Simulation summary

| compound | symmetry | method | volume [Å³ per atom] |
|---|---|---|---|
| Bi1 C1 In1 O1 Y6 | F-43m, no. 216 | SCAN | 23 |